Computed values

WS2 (space group P63/mmc), 2H, (0001)[1-100] shear, all other stress components relaxed by optB88-vdW → shear component of the Cauchy stress at an imposed shear strain of 1.4% 0.19 GPa, shear component of the Cauchy stress at an imposed shear strain of 2.4% 0.32 GPa, shear component of the Cauchy stress at an imposed shear strain of 3% 0.36 GPa, shear component of the Cauchy stress at an imposed shear strain of 3.5% 0.42 GPa, shear component of the Cauchy stress at an imposed shear strain of 4.4% 0.46 GPa, shear component of the Cauchy stress at an imposed shear strain of 5.2% 0.49 GPa
GaSb (space group F-43m), under a constant hydrostatic pressure of 4 GPa, in shear on (111) along [11-2], other stresses relaxed, stress and strain counted from the hydrostatic state by r²SCAN → shear component of the Cauchy stress at an imposed shear strain of 21% 3.62 GPa, shear component of the Cauchy stress at an imposed shear strain of 24.5% 3.65 GPa, shear component of the Cauchy stress at an imposed shear strain of 26.3% 3.67 GPa, shear component of the Cauchy stress at an imposed shear strain of 28% 3.66 GPa, shear component of the Cauchy stress at an imposed shear strain of 29.8% 3.60 GPa, shear component of the Cauchy stress at an imposed shear strain of 31.5% 3.50 GPa
RuSi (space group Pm-3m), (110)[001] shear at a constant hydrostatic pressure of 8 GPa, other stress components relaxed, stress and strain relative to the hydrostatic state by r²SCAN (remark: past the first instability in r2SCAN) → shear component of the Cauchy stress at an imposed shear strain of 14% 14.9 GPa, shear component of the Cauchy stress at an imposed shear strain of 17.5% 17.6 GPa, shear component of the Cauchy stress at an imposed shear strain of 21% 19.1 GPa, shear component of the Cauchy stress at an imposed shear strain of 24.5% 19.8 GPa, shear component of the Cauchy stress at an imposed shear strain of 28% 20.1 GPa, shear component of the Cauchy stress at an imposed shear strain of 31.5% 20.0 GPa
CuAl2 (space group I4/mcm), C16 crystal, shear plane (110), shear direction [001], cell otherwise free to relax by RPBE → shear component of the Cauchy stress at an imposed shear strain of 1.4% 0.42 GPa, shear component of the Cauchy stress at an imposed shear strain of 3.5% 0.99 GPa, shear component of the Cauchy stress at an imposed shear strain of 7% 1.76 GPa, shear component of the Cauchy stress at an imposed shear strain of 10.5% 2.32 GPa, shear component of the Cauchy stress at an imposed shear strain of 14% 3.71 GPa, shear component of the Cauchy stress at an imposed shear strain of 17.5% 4.98 GPa
Ru (space group Fm-3m), (111)[11-2] shear superimposed on a constant hydrostatic tensile stress of 2 GPa, other stress components relaxed, stress and strain relative to the hydrostatic state by RPBE (remark: past the first instability in r2SCAN) → shear component of the Cauchy stress at an imposed shear strain of 10.5% 13.8 GPa, shear component of the Cauchy stress at an imposed shear strain of 14% 17.4 GPa, shear component of the Cauchy stress at an imposed shear strain of 17.5% 19.9 GPa, shear component of the Cauchy stress at an imposed shear strain of 21% 20.9 GPa, shear component of the Cauchy stress at an imposed shear strain of 24.5% 20.2 GPa
NaCl (space group Fm-3m), under (110)[1-10] shear, all other stress components relaxed by RPBE (remark: past the first instability in r2SCAN) → shear component of the Cauchy stress at an imposed shear strain of 20.1% 1.49 GPa, shear component of the Cauchy stress at an imposed shear strain of 21% 1.49 GPa, shear component of the Cauchy stress at an imposed shear strain of 24.5% 1.46 GPa, shear component of the Cauchy stress at an imposed shear strain of 28% 1.38 GPa
AlP (space group F-43m), in shear on (111) along [1-10], other stresses relaxed by r²SCAN → shear component of the Cauchy stress at an imposed shear strain of 21% 7.15 GPa, shear component of the Cauchy stress at an imposed shear strain of 24.5% 7.84 GPa, shear component of the Cauchy stress at an imposed shear strain of 28% 8.43 GPa, shear component of the Cauchy stress at an imposed shear strain of 31.5% 8.84 GPa, shear component of the Cauchy stress at an imposed shear strain of 35% 8.93 GPa, shear component of the Cauchy stress at an imposed shear strain of 38.5% 8.63 GPa
Ni3Sn4 (space group C2/m), Ni3Sn4-type structure, axes b < c < a, β = 105°, in shear on (010) along [001], other stresses relaxed by RPBE → shear component of the Cauchy stress at an imposed shear strain of 1.4% 0.69 GPa, shear component of the Cauchy stress at an imposed shear strain of 3.5% 1.68 GPa, shear component of the Cauchy stress at an imposed shear strain of 7% 3.26 GPa, shear component of the Cauchy stress at an imposed shear strain of 10.5% 4.62 GPa, shear component of the Cauchy stress at an imposed shear strain of 14% 5.67 GPa, shear component of the Cauchy stress at an imposed shear strain of 17.5% 6.31 GPa
InSb (space group F-43m), under (111)[11-2] shear, all other stress components relaxed by PBEsol → shear component of the Cauchy stress at an imposed shear strain of 21% 2.20 GPa, shear component of the Cauchy stress at an imposed shear strain of 24.5% 2.28 GPa, shear component of the Cauchy stress at an imposed shear strain of 28% 2.26 GPa, shear component of the Cauchy stress at an imposed shear strain of 31.5% 2.16 GPa
ZrN (space group Fm-3m), (110)[1-10] shear at a constant hydrostatic pressure of 4 GPa, other stress components relaxed, stress and strain relative to the hydrostatic state by PBEsol (remark: past the first instability in r2SCAN) → shear component of the Cauchy stress at an imposed shear strain of 14% 28.8 GPa, shear component of the Cauchy stress at an imposed shear strain of 17.5% 30.5 GPa, shear component of the Cauchy stress at an imposed shear strain of 21% 30.6 GPa, shear component of the Cauchy stress at an imposed shear strain of 24.5% 29.4 GPa